Computed values

cubic perovskite rubidium calcium trifluoride | HSE06 hybrid DFT | computed band gap: 8.7 eV [experimental value: band gap 10.8 eV (perovskite, impurity luminescence excitation spectrum)]
wurtz-stannite Ag₂MnSnS₄ | HSE06 hybrid DFT | computed band gap: 1.7 eV [experimental value: Ag2MnSnS4 (monoclinic): band gap 2.0 eV]
In₃GaN₄ (space group Cm, monoclinic) | HSE06 hybrid DFT | computed band gap: 1.1 eV
Hf₃GeO₈ (space group I4̄2m, tetragonal) | DD-r2SCANH with spin-orbit coupling | computed band gap: 7.2 eV
LiC₂O₂ (space group C2/m, monoclinic) | HSE06 hybrid DFT | computed band gap: 3.7 eV
CsTlCaO₃ (space group Cmcm, orthorhombic) | r2SCAN0 | computed band gap: 3.7 eV
HgAu₂SnS₄ (space group I4̄2m, tetragonal) | HSE06 hybrid DFT (remark: without spin-orbit coupling) | computed band gap: 0.0 eV
Zr₉Mo₄O₃ (space group P6₃/mmc, hexagonal) | HSE06 hybrid DFT | computed band gap: 0.0 eV